First-principles data

| Formula | Space group | Functional | Remark | Highest Γ-point phonon frequency [cm^-1] |
|---|---|---|---|---|
| VPd | P4/nmm | MEAM (force field) | doubtful: it relaxed to a cell whose proportions differ from the given one's by over 8%; without LO-TO splitting | 251 |
| CrPd4 | I4/m, #87 | MACE-MPA-0 (machine-learned potential) | not the ground state; without LO-TO splitting | 185 |
| K2BaCd2Te4 | C2/m, #12 | SevenNet-0 (machine-learned potential) | without LO-TO splitting | 133 |
| Ba2YO3F | P4/nmm, #129 | SevenNet-0 (machine-learned potential) | without LO-TO splitting | 534 |
| NbV5 | P-3m1, #164 | PET-OMat-S (machine-learned potential) | without LO-TO splitting | 259 |
| Mo2SSe2Te | Cm, #8 | PET-OMAD-S+D3(BJ) (machine-learned potential) | without LO-TO splitting | 402 |
| CaRh2GaSi | I4mm, #107 | DFT-PBEsol | without LO-TO splitting | 377 |
| Nb2MoZn | P4/mmm | PET-OMat-S (machine-learned potential) | without LO-TO splitting | 239 |